Relaxed structures from a DFT study of Mo on Ga's site in GaAlAs2 (P-4m2)

They can include metastable forms and reference structures, such as a clean host or a free molecule. Learned potentials proposed many of the starting structures, and made any amorphous part.

A periodic cell (Al12As24Ga11Mo, charge -3, atomic moments summing to 3 μB), relaxed in r2SCAN:
48
Lattice="-4.0142 -8.0284 -5.6691 4.0142 -8.0284 5.6691 -8.0284 4.0142 5.6691" pbc="T T T"
Al -2.051 -10.086 -2.827
Al -2.043 -5.981 -2.831
Al -6.022 -5.945 -2.807
As -6.032 -8.038 -1.466
As -2.047 -8.034 -1.46
As -2.056 -12.106 -1.444
As -6.049 -3.957 -1.385
As -2.029 -3.973 -1.433
Ga -0.061 -12.078 -0.015
Ga -4.048 -8.044 0.001
Ga -0.058 -8.046 -0.001
Ga -8.105 -3.992 -0.035
Ga -4.034 -3.986 0.005
Ga -0.042 -4 0.004
As -4.053 -10.066 1.402
As -0.106 -10.072 1.356
As -8.074 -6.023 1.402
As -4.038 -6.015 1.405
As -0.098 -6.022 1.361
As -8.076 -1.987 1.402
As -0.015 -13.957 1.486
As -4.02 -2.064 1.492
As -0.016 -2.101 1.481
Al 1.93 -10.067 2.726
Al 1.93 -6.028 2.735
Al -6.06 -10.093 2.839
Al -6.058 -6.051 2.811
Al -6.061 -2.008 2.817
Al -2.061 -9.955 2.869
Al -2.054 -6.153 2.881
Al -2.006 -2.104 2.871
As 1.84 -8.046 3.926
As -6.073 -8.058 4.223
As -6.077 -4.033 4.23
As -6.055 0.003 4.232
As -6.135 -12.049 4.286
As -1.865 -8.061 4.346
As -2.052 -4.105 4.267
Ga -3.964 -8.052 5.538
Ga -4.013 -0.007 5.637
Mo 3.695 -8.027 5.711
Ga -4.061 -4.065 5.677
Ga -0.036 -4.069 5.678
Ga 1.14 -8.038 6.32
As -4.051 -6.097 7.055
As -4.047 -2.013 7.051
As -0.012 -6.002 7.153
Al -2.048 -5.985 8.515

A periodic cell (Al12As24Ga11Mo, charge -2, atomic moments summing to 2.2 μB), relaxed in r2SCAN:
48
Lattice="-4.0142 -8.0284 -5.6691 4.0142 -8.0284 5.6691 -8.0284 4.0142 5.6691" pbc="T T T"
Al -2.001 -10.052 -2.812
Al -5.989 -6.009 -2.836
Al -2.001 -6.001 -2.816
As -1.993 -12.078 -1.437
As -6.021 -8.017 -1.422
As -1.977 -8.023 -1.431
As -5.966 -3.992 -1.43
As -1.953 -3.98 -1.435
Ga -8.026 -8.025 -0.003
Ga -3.992 -8.023 -0.02
Ga 0.002 -8.028 0.012
Ga -7.989 -4.01 -0.03
Ga -3.961 -3.994 -0.014
Ga -0.012 -12.139 0.051
Ga 0.03 -3.93 0.056
As -0.006 -10.057 1.375
As -3.999 -10.034 1.384
As -8.027 -6.017 1.419
As -4.012 -6.015 1.406
As -0.011 -6.005 1.378
As -8.026 -2.012 1.421
As -3.999 -1.997 1.419
As 0.021 -14.162 1.461
As 0.03 -1.908 1.465
Al -5.996 -10.051 2.811
Al -1.994 -10.029 2.817
Al -6.024 -6.035 2.83
Al -2.003 -6.029 2.819
Al 1.979 -6.036 2.807
Al -6.013 -1.994 2.827
Al -1.976 -1.995 2.834
As -5.933 -12.045 4.192
As -6.05 -8.046 4.226
As -2.059 -8.03 4.231
As 1.905 -8.037 4.169
As -6.024 -4.014 4.231
As -2.014 -4.024 4.231
As -6.014 0.011 4.231
Ga -0.025 -8.036 5.634
Ga 0.01 -4.034 5.65
Ga -4.051 -8.04 5.657
Ga -4.012 -4.024 5.662
As -4.013 -6.03 7.083
As 0.025 -6.039 7.072
As -4.015 -2.012 7.082
Al -6.042 -6.017 8.471
Al -1.976 -6.012 8.48
Mo -4.032 -4.022 11.224

A periodic cell (Al24As48Ga23Mo, charge +1, atomic moments summing to 1.7 μB), relaxed in r2SCAN:
96
Lattice="8.0284 0 -11.3381 4.0142 12.0426 -5.6691 8.0284 4.0142 11.3381" pbc="T T T"
As 10.034 8.029 -12.759
As 10.032 12.041 -12.748
As 14.054 12.043 -12.748
Ga 12.04 8.035 -11.337
Ga 12.043 12.042 -11.33
As 8.029 2.027 -9.913
As 8.029 6.024 -9.915
As 12.045 6.025 -9.922
As 8.029 10.035 -9.915
As 12.039 10.036 -9.914
As 16.053 14.052 -9.916
Al 10.065 2.004 -8.484
Al 10.042 6.018 -8.509
Al 10.036 10.027 -8.501
Al 14.049 10.035 -8.507
Al 14.049 14.045 -8.5
As 6.022 4.015 -7.091
As 10.031 4.018 -7.088
As 6.032 8.018 -7.095
As 10.038 8.02 -7.092
As 14.046 8.031 -7.095
As 6.04 12.041 -7.091
As 10.04 12.043 -7.101
As 14.042 12.039 -7.093
Ga 8.026 4.005 -5.667
Ga 12.047 4.01 -5.674
Ga 8.038 8.021 -5.67
Ga 12.045 8.027 -5.672
Ga 12.041 12.045 -5.667
Ga 16.045 12.035 -5.673
Ga 8.07 12.039 -5.639
As 8.034 6.016 -4.253
As 12.037 6.015 -4.252
As 12.042 10.034 -4.254
As 16.054 10.036 -4.25
As 4.016 2.006 -4.25
As 8.029 2.004 -4.243
As 4.016 6.015 -4.247
As 4.017 10.018 -4.247
As 8.033 10.025 -4.246
As 16.049 14.039 -4.247
As 12.041 14.051 -4.249
Al 14.052 6.05 -2.856
Al 6.021 2.014 -2.834
Al 6.029 6.022 -2.842
Al 10.036 6.026 -2.834
Al 6.05 10.037 -2.812
Al 10.043 10.035 -2.835
Al 14.046 10.042 -2.843
Al 18.059 10.043 -2.843
Al 10.041 14.05 -2.831
Al 14.041 14.048 -2.833
Al 18.036 14.055 -2.819
As 2.017 4.023 -1.426
As 6.023 4.02 -1.424
As 10.029 4.016 -1.428
As 14.031 4.016 -1.424
As 6.017 8.021 -1.421
As 10.031 8.031 -1.423
As 14.037 8.037 -1.425
As 10.034 12.041 -1.425
As 14.045 12.041 -1.425
Ga 4.023 4.02 0
Ga 8.024 4.015 0.003
Ga 12.002 4.013 0.029
Mo 16.055 4.017 0
Ga 8.027 8.026 0
Ga 12.031 8.035 -0.001
Ga 16.055 8.067 -0.036
Ga 8.039 12.04 0.007
Ga 12.038 12.037 -0.007
Ga 16.046 12.045 -0.006
As 4.02 2.013 1.422
As 8.024 6.021 1.419
As 12.034 6.029 1.422
As 8.026 10.032 1.419
As 12.039 10.037 1.419
As 12.04 14.05 1.409
Al 6.02 6.026 2.833
Al 10.026 6.025 2.835
Al 10.031 10.029 2.828
Al 14.045 10.027 2.825
Al 10.039 14.023 2.816
Al 14.041 14.021 2.816
Al 14.019 6.015 2.852
As 6.021 4.017 4.241
As 10.031 4.016 4.241
As 10.029 8.03 4.246
As 10.026 12.035 4.245
Ga 12.044 12.004 5.635
Ga 8.025 4.017 5.658
Ga 12.027 4.011 5.669
Ga 8.02 8.036 5.662
Ga 12.033 8.026 5.66
As 8.027 6.023 7.08
Al 10.03 6.049 8.484

A periodic cell (Al24As48Ga23Mo, charge -1), relaxed in r2SCAN:
96
Lattice="8.0284 0 -11.3381 4.0142 12.0426 -5.6691 8.0284 4.0142 11.3381" pbc="T T T"
Al 10.043 10.026 -14.175
As 10.033 8.024 -12.757
As 10.034 12.043 -12.769
As 14.047 12.041 -12.769
Mo 8.029 0.002 -11.334
Ga 8.03 4.015 -11.316
Ga 8.03 8.033 -11.337
Ga 12.044 8.026 -11.341
Ga 8.039 12.041 -11.34
Ga 12.039 12.043 -11.349
As 8.031 1.996 -9.918
As 8.027 6.036 -9.914
As 12.043 6.018 -9.915
As 8.033 10.036 -9.922
As 12.049 10.036 -9.92
As 16.055 14.043 -9.924
Al 6.031 2.019 -8.505
Al 10.03 2.018 -8.504
Al 6.026 6.03 -8.499
Al 10.033 6.026 -8.504
Al 6.032 10.044 -8.502
Al 10.039 10.043 -8.51
Al 14.056 10.038 -8.505
As 6.019 4.023 -7.089
As 10.042 4.022 -7.085
As 6.022 8.032 -7.092
As 10.033 8.037 -7.097
As 14.051 8.031 -7.09
As 6.005 12.045 -7.088
As 10.053 12.044 -7.091
As 14.067 12.046 -7.09
Ga 4.02 4.016 -5.668
Ga 8.028 4.016 -5.671
Ga 12.042 4.021 -5.661
Ga 8.024 8.036 -5.672
Ga 12.036 8.032 -5.675
Ga 8.024 12.04 -5.689
Ga 12.056 12.045 -5.674
Ga 16.076 12.047 -5.664
Ga 4.023 8.034 -5.646
As 4.02 2.011 -4.256
As 8.031 2.006 -4.252
As 4.015 6.012 -4.244
As 8.027 6.025 -4.249
As 12.042 6.034 -4.249
As 8.033 10.037 -4.246
As 12.048 10.039 -4.249
As 16.06 10.036 -4.243
As 4.016 10.051 -4.249
As 12.046 14.049 -4.244
As 16.059 14.055 -4.248
Al 2.021 2.002 -2.835
Al 6.024 2.005 -2.838
Al 10.037 2.011 -2.837
Al 2.013 6.015 -2.828
Al 6.02 6.018 -2.833
Al 10.033 6.023 -2.835
Al 14.044 6.021 -2.83
Al 6.017 10.023 -2.838
Al 10.036 10.033 -2.839
Al 14.052 10.034 -2.829
Al 14.059 14.051 -2.837
As 2.002 4.013 -1.421
As 6.011 4.01 -1.421
As 10.017 4.016 -1.422
As 14.067 4.016 -1.421
As 6.031 8.022 -1.416
As 10.041 8.028 -1.418
As 14.054 8.033 -1.419
As 10.035 12.042 -1.426
As 14.05 12.045 -1.421
Ga 4.003 4.005 0.002
Ga 8.015 4.012 -0.001
Ga 12.046 4.015 -0.026
Ga 8.033 8.022 0.007
Ga 12.052 8.023 0.007
Ga 8.019 12.042 -0.012
Ga 12.041 12.044 0.002
As 4.016 2.002 1.425
As 8.033 6.016 1.429
As 12.046 6.016 1.424
As 8.035 10.036 1.421
As 12.045 10.035 1.424
As 12.045 14.046 1.424
Al 6.019 2.011 2.833
Al 6.021 6.021 2.838
Al 10.046 6.021 2.836
Al 10.039 10.041 2.841
Al 10.029 14.055 2.835
As 10.038 8.029 4.248
As 10.047 12.043 4.249
As 6.025 4.016 4.254
As 10.041 4.015 4.25
Ga 8.035 4.015 5.678
Ga 8.032 8.026 5.674
As 8.031 6.025 7.095

A periodic cell (Al24As48Ga23Mo, charge -2, atomic moments summing to 2.4 μB), relaxed in r2SCAN:
96
Lattice="8.0284 0 -11.3381 4.0142 12.0426 -5.6691 8.0284 4.0142 11.3381" pbc="T T T"
Al 10.025 6.011 -14.148
Al 10.042 9.974 -14.125
As 10.033 12.036 -12.758
As 14.035 12.029 -12.778
As 10.043 7.988 -12.695
Ga 8.024 3.978 -11.304
Ga 8.016 8.012 -11.321
Ga 12.061 8.002 -11.308
Ga 8.038 12.039 -11.337
Ga 12.034 12.054 -11.337
As 16.013 14.014 -9.951
As 8.011 6.009 -9.899
As 12.046 5.996 -9.894
As 8.014 10.032 -9.915
As 12.05 10.036 -9.916
As 8.03 2.003 -9.84
Al 10.042 2.022 -8.485
Al 6.028 2.06 -8.452
Al 6.009 6.027 -8.478
Al 10.028 6.013 -8.494
Al 6.011 10.082 -8.486
Al 10.03 10.051 -8.518
Al 14.06 10.055 -8.504
As 10.046 4.023 -7.06
As 10.012 8.044 -7.114
As 14.054 8.036 -7.104
As 6.01 8.052 -7.093
As 10.038 12.049 -7.094
As 14.056 12.072 -7.107
As 6.024 4.051 -7.028
As 5.917 12.04 -7.034
Ga 8.014 8.03 -5.664
Ga 12.023 8.036 -5.702
Ga 7.98 12.042 -5.718
Ga 12.055 12.054 -5.672
Ga 16.066 12.056 -5.685
Ga 4 4.025 -5.649
Ga 8.035 4.03 -5.628
Ga 12.056 4.021 -5.644
Ga 4.011 8.058 -5.647
As 12 6.062 -4.273
As 8.026 10.045 -4.257
As 12.047 10.033 -4.26
As 16.068 10.036 -4.262
As 12.046 14.075 -4.272
As 3.998 2.005 -4.244
As 8.04 2.007 -4.231
As 3.995 6.034 -4.233
As 8.04 6.039 -4.221
As 4.017 10.027 -4.177
As 16.082 14.003 -4.208
Al 14.042 6.064 -2.932
Al 10.044 14.041 -2.858
Al 14.056 14.057 -2.86
Al 1.997 1.957 -2.815
Al 6.016 2.013 -2.843
Al 10.031 2.116 -2.779
Al 10.03 5.92 -2.771
Al 6.016 6.015 -2.831
Al 6.028 10.007 -2.825
Al 10.035 10.017 -2.846
Al 14.061 10.022 -2.847
As 13.836 4.013 -1.745
As 1.985 3.989 -1.419
As 5.998 4.011 -1.42
As 6.04 8.009 -1.394
As 10.043 8.006 -1.436
As 14.063 8.016 -1.431
As 10.036 12.031 -1.438
As 14.059 12.038 -1.448
As 10.21 4.015 -1.287
Ga 8.097 4.01 -0.117
Ga 3.997 3.998 -0.003
Mo 15.706 4.009 -0.004
Ga 8.057 8.002 0.018
Ga 12.049 8.009 -0.011
Ga 8.007 12.03 -0.03
Ga 12.059 12.031 -0.028
Ga 13.154 4.009 0.628
As 4.008 1.99 1.419
As 8.034 5.981 1.409
As 8.038 10.032 1.413
As 12.053 10.032 1.405
As 12.065 14.03 1.385
As 12.068 6.061 1.463
Al 10.025 14.008 2.732
Al 6.041 6.012 2.833
Al 10.045 6.008 2.815
Al 10.05 10.042 2.825
As 6.021 4.002 4.241
As 10.045 4.011 4.24
As 10.045 8.028 4.225
As 10.049 12.053 4.231
Ga 8.048 8.036 5.648
Ga 8.032 4.009 5.653
As 8.051 6.032 7.055

A periodic cell (Al24As48Ga23Mo, atomic moments summing to 0.9 μB), relaxed in r2SCAN:
96
Lattice="8.0284 0 -11.3381 4.0142 12.0426 -5.6691 8.0284 4.0142 11.3381" pbc="T T T"
As 10.032 8.026 -12.763
As 10.033 12.041 -12.755
As 14.05 12.043 -12.756
Ga 12.042 8.028 -11.344
Ga 12.041 12.041 -11.338
As 8.028 2.014 -9.914
As 8.031 6.035 -9.914
As 12.044 6.021 -9.92
As 8.034 10.035 -9.912
As 12.049 10.032 -9.921
As 16.054 14.048 -9.918
Al 10.051 2.006 -8.498
Al 10.039 6.026 -8.507
Al 10.046 10.036 -8.505
Al 14.053 10.036 -8.504
As 6.022 4.02 -7.092
As 10.038 4.017 -7.095
As 6.028 8.022 -7.092
As 10.038 8.031 -7.092
As 14.049 8.03 -7.091
As 6.031 12.04 -7.089
As 10.056 12.042 -7.092
As 14.057 12.043 -7.092
Ga 8.03 4.01 -5.674
Ga 12.044 4.014 -5.669
Ga 4.018 8.01 -5.67
Ga 8.032 8.027 -5.671
Ga 12.042 8.029 -5.67
Ga 8.055 12.042 -5.668
Ga 12.055 12.043 -5.667
Ga 16.06 12.04 -5.668
As 8.03 2.006 -4.25
As 4.02 6.008 -4.251
As 8.025 6.017 -4.252
As 16.053 14.05 -4.251
As 4.022 2.005 -4.249
As 12.038 6.021 -4.248
As 4.018 10.03 -4.249
As 8.039 10.032 -4.248
As 12.044 10.035 -4.248
As 16.057 10.035 -4.245
As 12.043 14.049 -4.248
Al 6.027 2.007 -2.833
Al 10.034 2.007 -2.834
Al 2.011 6.018 -2.84
Al 6.022 6.016 -2.835
Al 10.03 6.022 -2.836
Al 14.049 6.034 -2.842
Al 6.039 10.036 -2.828
Al 10.04 10.035 -2.833
Al 14.048 10.039 -2.834
Al 14.05 14.052 -2.837
Al 18.052 14.051 -2.83
As 2.005 4.018 -1.425
As 6.017 4.012 -1.419
As 10.017 4.016 -1.427
As 14.046 4.014 -1.42
As 6.022 8.025 -1.425
As 10.035 8.027 -1.423
As 14.046 8.035 -1.424
As 10.035 12.044 -1.422
As 14.047 12.047 -1.424
Mo 0.004 0.003 0.005
Ga 4.009 4.013 -0.002
Ga 8.02 4.014 0.002
Ga 12.02 4.019 -0.005
Ga 8.029 8.026 -0.002
Ga 12.04 8.028 0
Ga 16.054 8.048 0
Ga 8.03 12.04 0
Ga 12.04 12.037 -0.001
Ga 16.052 12.049 -0.002
Ga 16.053 16.052 0.003
As 4.024 2.01 1.424
As 8.026 6.021 1.421
As 12.038 6.024 1.424
As 8.029 10.032 1.42
As 12.041 10.033 1.422
As 12.041 14.049 1.413
Al 6.026 2.009 2.837
Al 6.02 6.024 2.834
Al 10.034 6.021 2.833
Al 14.037 6.021 2.844
Al 10.034 10.034 2.834
Al 14.05 10.038 2.829
Al 10.037 14.036 2.826
Al 14.047 14.036 2.825
As 6.022 4.018 4.247
As 10.036 4.015 4.246
As 10.032 8.026 4.245
As 10.036 12.037 4.247
Ga 8.029 4.018 5.666
Ga 8.026 8.031 5.669
Ga 12.04 8.022 5.664
As 8.028 6.023 7.089
Al 10.038 6.032 8.494

A periodic cell (Al12As24Ga11Mo, charge +2, net moment 1 μB), relaxed in HSE06:
48
Lattice="-4.0142 -8.0284 -5.6691 4.0142 -8.0284 5.6691 -8.0284 4.0142 5.6691" pbc="T T T"
Mo -4.034 -8.018 -5.64
Al -6.05 -6.044 -2.82
As -2.031 -12.033 -1.429
As -6.003 -8.033 -1.415
As -2.016 -8.024 -1.408
As -6.018 -4.026 -1.44
As -2.024 -4.009 -1.437
Ga -4.031 -12.024 0
Ga -4.016 -8.03 0.024
Ga -7.981 -4.03 0.044
Ga -4.02 -4.03 -0.001
As 0.01 -14.016 1.363
As -4.018 -10.046 1.44
As 0.003 -10.023 1.435
As -8.025 -6.043 1.423
As -4.009 -6.022 1.42
As 0.008 -6.031 1.431
As -8.017 -2.001 1.408
As -4.018 -2.025 1.418
As -0.003 -2.024 1.352
Al -6.044 -10.012 2.809
Al -2.01 -10.039 2.841
Al -10.009 -5.996 2.845
Al -6.01 -6.017 2.825
Al -2.008 -6.018 2.83
Al -9.996 -2.023 2.84
Al -6.019 -2.021 2.836
Al -2.041 -1.994 2.851
As -6 -8.031 4.231
As -2.003 -8.028 4.233
As -6.027 -4.022 4.238
As -1.999 -4.011 4.225
As -5.998 -0.006 4.236
As -6.055 -12.048 4.324
As 2.003 -8.028 4.313
Ga -8.02 -7.954 5.595
Ga -4.013 -4.013 5.634
Ga -8.02 -0.064 5.597
Ga -4.002 -8.026 5.658
Ga -0.065 -8.029 5.729
Ga -8.018 -4.012 5.663
Ga -4.002 -0.009 5.667
As -4.009 -6.01 7.061
As -0.014 -5.993 7.099
As -4.014 -2.027 7.066
Al -2.033 -6.053 8.483
Al -5.992 -6.043 8.471
Al -5.994 -1.97 8.481

A periodic cell (Al12As24Ga11Mo, charge +1, net moment 2 μB), relaxed in HSE06:
48
Lattice="-4.0142 -8.0284 -5.6691 4.0142 -8.0284 5.6691 -8.0284 4.0142 5.6691" pbc="T T T"
Mo -4.016 -8.02 -5.638
Al -6.051 -6.028 -2.823
As -2.021 -12.039 -1.426
As -6.014 -8.03 -1.424
As -2.004 -8.025 -1.425
As -6.028 -4.016 -1.429
As -2.02 -4.014 -1.432
Ga -4.008 -8.025 0.002
Ga -8.009 -4.019 0.029
Ga -4.021 -4.023 0.001
As -0.005 -14.014 1.42
As -4.015 -10.032 1.422
As 0.005 -10.034 1.426
As -8.022 -6.033 1.421
As -4.007 -6.022 1.418
As 0.009 -6.025 1.424
As -8.023 -2 1.414
As -4.018 -2.016 1.416
As -0.001 -2.037 1.41
Al -6.031 -10.02 2.818
Al -2.009 -10.039 2.833
Al -10.014 -6.014 2.839
Al -6.011 -6.02 2.829
Al -2.003 -6.018 2.832
Al -10.011 -2.012 2.835
Al -6.02 -2.016 2.829
Al -2.03 -2.005 2.843
As -6.007 -8.03 4.231
As -2.001 -8.031 4.234
As -6.025 -4.017 4.236
As -2.011 -4.014 4.239
As -6.01 -0.008 4.233
As -6.03 -12.044 4.257
As 2.011 -8.028 4.261
Ga -8.023 -7.991 5.62
Ga -8.025 -0.037 5.62
Ga -4.005 -8.027 5.661
Ga -0.027 -8.03 5.697
Ga -8.021 -4.015 5.664
Ga -4.019 -4.017 5.656
Ga -0.012 -4.003 5.67
Ga -4.009 -0.004 5.664
As -4.015 -6.021 7.075
As -0.015 -6.01 7.09
As -4.014 -2.014 7.074
Al -6.005 -6.04 8.488
Al -2.026 -6.042 8.494
Al -6.002 -1.984 8.49

A periodic cell (Al12As24Ga11Mo, net moment 1 μB), relaxed in HSE06:
48
Lattice="-4.0142 -8.0284 -5.6691 4.0142 -8.0284 5.6691 -8.0284 4.0142 5.6691" pbc="T T T"
Al -6.023 -6.018 -2.838
As -2.002 -12.047 -1.434
As -6.011 -8.027 -1.437
As -1.997 -8.025 -1.44
As -6.004 -4.011 -1.432
As -1.992 -4.01 -1.444
Ga -4.009 -12.04 -0.009
Ga -4.001 -8.024 -0.013
Ga -8.01 -4.015 -0.011
Ga -3.994 -4.015 -0.013
As 0.007 -14.06 1.415
As -4.007 -10.03 1.409
As 0.01 -10.036 1.408
As -8.018 -6.026 1.409
As -4.003 -6.02 1.411
As 0.009 -6.025 1.408
As -8.017 -2.004 1.405
As -4.008 -2.009 1.407
As 0.01 -2 1.41
Al -6.018 -10.034 2.817
Al -1.998 -10.037 2.824
Al -10.019 -6.024 2.83
Al -6.013 -6.024 2.822
Al -1.998 -6.023 2.825
Al -10.015 -2.005 2.824
Al -6.013 -2.008 2.82
Al -2.006 -2.008 2.829
As -6.018 -12.045 4.244
As -6.022 -8.033 4.225
As -2.013 -8.033 4.233
As 2.009 -8.031 4.237
As -6.022 -4.015 4.227
As -2.005 -4.017 4.235
As -6.014 -0.005 4.23
Ga -8.023 -8.032 5.658
Ga -4.018 -8.027 5.654
Ga -0.007 -8.03 5.657
Ga -8.022 -4.015 5.662
Ga -4.015 -4.02 5.654
Ga -8.02 -0.002 5.656
Ga -4.006 -0.002 5.657
As -4.008 -6.024 7.076
As 0 -6.022 7.079
As -4.011 -2.013 7.072
Al -6.01 -6.029 8.484
Al -2.004 -6.029 8.491
Al -6.011 -2.001 8.487
Mo -4.017 -4.012 11.324

A periodic cell (Al12As24Ga11Mo, charge -1), relaxed in HSE06 with forces of up to 0.15 eV/Å left:
48
Lattice="-4.0142 -8.0284 -5.6691 4.0142 -8.0284 5.6691 -8.0284 4.0142 5.6691" pbc="T T T"
Al -2.016 -10.068 -2.836
Al -6.008 -6.017 -2.84
As -1.996 -12.069 -1.426
As -6.027 -8.035 -1.438
As -1.995 -8.035 -1.448
As -6.013 -4.018 -1.419
As -1.987 -4.015 -1.425
Ga 0 -12.09 0.017
Ga -4.003 -8.033 -0.028
Ga -0.006 -8.039 -0.001
Ga -8.037 -4.024 -0.023
Ga -3.997 -4.017 -0.006
Ga 0.005 -3.996 0.022
As 0.011 -14.1 1.425
As 0.004 -10.055 1.397
As -4.006 -10.035 1.396
As -8.032 -6.032 1.417
As -4.01 -6.033 1.413
As 0.001 -6.03 1.405
As -8.033 -2.017 1.409
As -4.009 -2.013 1.42
As 0.005 -1.981 1.422
Al -6.008 -10.065 2.82
Al -2 -10.052 2.821
Al 1.998 -10.051 2.824
Al -6.024 -6.041 2.827
Al -2.002 -6.037 2.83
Al 2 -6.044 2.827
Al -10.037 -1.995 2.83
Al -6.024 -2.011 2.821
Al -1.99 -2.031 2.834
As -6.033 -12.057 4.239
As -6.035 -8.053 4.226
As 2.01 -8.051 4.228
As -2.021 -8.049 4.235
As -6.029 -4.024 4.229
As -6.025 -0.011 4.236
As -2.017 -4.036 4.252
Ga 0.008 -8.045 5.64
Ga -4.029 -8.039 5.657
Ga -4.025 -4.038 5.672
Ga 0.009 -4.033 5.662
Ga -4.016 -0.011 5.662
As -4.016 -6.044 7.09
As 0.007 -6.045 7.077
As -4.018 -2.021 7.079
Al -1.991 -6.026 8.497
Mo -4.028 -4.022 11.311

A periodic cell (Al12As24Ga11Mo, charge -2, net moment 3 μB), relaxed in HSE06:
48
Lattice="-4.0142 -8.0284 -5.6691 4.0142 -8.0284 5.6691 -8.0284 4.0142 5.6691" pbc="T T T"
Al -2.035 -10.064 -2.822
Al -2.025 -6 -2.83
Al -6.033 -5.944 -2.786
As -2.052 -12.096 -1.452
As -6.034 -8.036 -1.464
As -2.047 -8.032 -1.439
As -2.041 -3.979 -1.441
As -6.057 -3.949 -1.378
Ga -0.046 -12.121 -0.028
Ga -4.053 -8.04 0.012
Ga -0.047 -8.049 0.005
Ga -8.114 -3.996 -0.022
Ga -4.042 -3.998 0.012
Ga -0.042 -3.958 -0.009
As -4.037 -10.066 1.412
As -0.093 -10.102 1.364
As -8.067 -6.02 1.409
As -4.025 -6.018 1.419
As -0.094 -5.993 1.361
As -8.073 -1.98 1.393
As -0.025 -14.066 1.481
As -4.023 -2.073 1.507
As -0.026 -1.999 1.481
Al -6.05 -10.102 2.828
Al -6.05 -6.053 2.818
Al -6.073 -2.006 2.825
Al -2.051 -9.946 2.885
Al -2.043 -6.163 2.895
Al -2.015 -2.102 2.892
As 1.764 -8.036 3.901
As -6.06 -8.074 4.219
As -6.071 -4.033 4.232
As -6.053 0.013 4.23
As -6.164 -12.049 4.307
As -2.041 -4.113 4.271
As -1.809 -8.062 4.378
Ga -3.944 -8.058 5.519
Mo 3.614 -8.03 5.646
Ga -4.015 0.005 5.638
Ga -4.055 -4.065 5.673
Ga -0.028 -4.061 5.681
Ga 1.067 -8.047 6.307
As -4.032 -6.105 7.039
As -4.029 -2.01 7.038
As -0.012 -5.994 7.164
Al -6.071 -6.072 8.372
Al -6.077 -1.982 8.372
Al -2.052 -5.981 8.512

A periodic cell (Al12As24Ga11Mo, charge +3), relaxed in HSE06 with forces of up to 0.20 eV/Å left:
48
Lattice="-4.0142 -8.0284 -5.6691 4.0142 -8.0284 5.6691 -8.0284 4.0142 5.6691" pbc="T T T"
Mo -4.028 -8.007 -5.629
Al -6.064 -6.061 -2.823
As -6.036 -4.033 -1.461
As -2.037 -12.019 -1.424
As -6.001 -8.036 -1.411
As -2.015 -8.022 -1.397
As -2.043 -4.01 -1.426
Ga -4.019 -8.033 0.028
Ga -4.044 -4.047 0.003
Ga -7.961 -4.037 0.069
As -0.004 -1.98 1.334
As 0.016 -14.03 1.354
As -4.023 -10.048 1.442
As -0.001 -10.018 1.447
As -8.025 -6.056 1.421
As -4.016 -6.028 1.422
As 0.011 -6.03 1.442
As -8.013 -1.999 1.404
As -4.026 -2.038 1.408
Al -6.047 -9.989 2.804
Al -2.019 -10.037 2.837
Al -6.009 -6.019 2.829
Al -2.014 -6.006 2.824
Al -6.019 -2.03 2.839
Al -9.99 -5.986 2.853
Al -9.976 -2.03 2.851
Al -2.066 -1.99 2.854
As -5.982 -8.029 4.239
As -1.985 -8.019 4.215
As -6.021 -4.026 4.241
As -1.998 -4.005 4.218
As -5.994 -0.013 4.242
As -6.124 -12.063 4.321
As 2.057 -8.018 4.331
Ga -8.012 -7.924 5.575
Ga -4.006 -4.011 5.632
Ga -8.02 -0.095 5.576
Ga -3.981 -8.027 5.659
Ga -8.005 -4.009 5.66
Ga -0.026 -3.985 5.666
Ga -3.997 -0.017 5.665
Ga -0.09 -8.032 5.754
As -4.009 -6.008 7.058
As -0.013 -5.985 7.089
As -4.014 -2.031 7.067
Al -5.985 -6.061 8.468
Al -2.033 -6.085 8.468
Al -5.986 -1.941 8.48

A periodic cell (Al12As24Ga11Mo, charge -3, net moment 4 μB), relaxed in HSE06:
48
Lattice="-4.0142 -8.0284 -5.6691 4.0142 -8.0284 5.6691 -8.0284 4.0142 5.6691" pbc="T T T"
Al -2.053 -10.088 -2.829
Al -2.042 -5.976 -2.829
Al -6.02 -5.943 -2.819
As -6.045 -8.036 -1.481
As -2.044 -8.034 -1.465
As -2.045 -12.105 -1.441
As -6.053 -3.966 -1.378
As -2.03 -3.971 -1.425
Ga -0.054 -12.081 -0.011
Ga -4.056 -8.04 -0.018
Ga -0.055 -8.048 -0.005
Ga -8.108 -3.994 -0.028
Ga -4.036 -3.994 0.01
Ga -0.041 -3.999 0.008
As -4.056 -10.052 1.402
As -0.105 -10.07 1.358
As -8.076 -6.026 1.403
As -4.039 -6.028 1.409
As -0.097 -6.025 1.362
As -8.075 -1.989 1.406
As -0.009 -13.965 1.484
As -4.02 -2.064 1.49
As -0.015 -2.094 1.478
Al 1.932 -10.071 2.727
Al 1.931 -6.026 2.735
Al -6.062 -10.095 2.842
Al -6.062 -6.045 2.808
Al -6.06 -2.009 2.817
Al -2.064 -9.964 2.872
Al -2.052 -6.143 2.885
Al -2.003 -2.104 2.863
As 1.836 -8.047 3.925
As -6.07 -8.054 4.217
As -6.071 -4.033 4.231
As -6.057 -0.001 4.233
As -6.138 -12.049 4.291
As -1.857 -8.06 4.346
As -2.048 -4.097 4.279
Ga -3.967 -8.056 5.537
Ga -4.016 -0.005 5.636
Mo 3.695 -8.027 5.705
Ga -4.061 -4.06 5.684
Ga -0.026 -4.064 5.681
Ga 1.137 -8.039 6.315
As -4.051 -6.097 7.053
As -4.046 -2.007 7.054
As -0.019 -6.006 7.153
Al -2.053 -5.986 8.521
